## Mn occupying Al sites at the (211) twin boundary of θ-CuAl₂, substituting for Al 0.7 Å from the boundary plane, one solute atom per 0.74 nm²
r²SCAN results
remark: not checked against measurements
ΔE_seg from a substitutional site in bulk CuAl₂ (negative = attractive): -0.18 eV